Computed values

crystal; symmetry; case; theory; remark; result
orthorhombic BaBiO(BO3); Pnma; T = 600 K; r²SCAN; -; "median speed (heat carriers along the worst direction) 1.4 km/s; median lifetime (heat carriers along the worst direction) 8.8 ps"
monoclinic Rb2(H3PO4)(SeO4); Pc; -; r²SCAN; -; highest polar longitudinal frequency 2778 cm-1
MnCr(PO4)2; P21/m; -; r2SCAN+U; -; "rms displacement along one axis at 0 K (Mn) 0.039 Å; rms displacement along one axis at 0 K (Cr) 0.038 Å; rms displacement along one axis at 0 K (P) 0.039 Å; rms displacement along one axis at 0 K (O) 0.055 Å"
SnP2O7; P-1; electrons; HSE06 + SOC; -; "Seebeck coefficient at 900 K (doping 1e+18 per cm³) -583 μV/K; Seebeck coefficient at 900 K (doping 1e+19 per cm³) -385 μV/K; Seebeck coefficient at 900 K (doping 1e+20 per cm³) -197 μV/K; Seebeck coefficient at 900 K (doping 1e+21 per cm³) -52 μV/K"
Hf2N2S; Immm; at 300 K; r²SCAN; -; "cubic forces at classical thermal displacements percent of harmonic 13; four phonon percent of heat carrying phonons scattering 10; tunnelling percent of conductivity 1"
alpha-uranium oxytetrafluoride; -; n-type carriers; HSE06 + SOC; The electrons are so heavy that they may hop rather than move in bands, which the calculation assumes; "Seebeck coefficient at 300 K (doping 1e+18 per cm³) -793 μV/K; Seebeck coefficient at 300 K (doping 1e+19 per cm³) -595 μV/K; Seebeck coefficient at 300 K (doping 1e+20 per cm³) -397 μV/K; Seebeck coefficient at 300 K (doping 1e+21 per cm³) -201 μV/K"
cubic RhSbSe; P2_13; -; r²SCAN; -; "electronic permittivity 19.7; ionic permittivity 5.28; refractive index 4.44; birefringence 0.000; reflectance below the gap 0.399; electronic polarisability 12.4 Å³ per formula unit"
hexagonal LuAgSi; P-62m; Si 2p level, reference: silicon, in space group 227; r²SCAN; -; "binding energy from the Fermi level 98.41 eV; binding energy shift -0.38 eV; initial state part of the shift 0.00 eV; screening part of the shift -0.38 eV"